RPBE//r²SCAN+rVV10 predicts that the etch step (*O)3SiF + HF(g) + H2O(g) → (*O)2SiF2 + *OH + H2O(g) (HF breaking the Si-O back bond, with H2O as the proton's relay) on α-cristobalite SiO2(101) surface with 4.9 NH2 groups per nm² (lateral cell size: 1.63 nm²) (remark: r2SCAN+rVV10 missed its lab check on barriers; a proton is already shared or passed in the adsorbed state; other bonds change too; the surface is metastable, as it has a lower form) has a barrier height above the first point on the reaction path of 1.58 eV.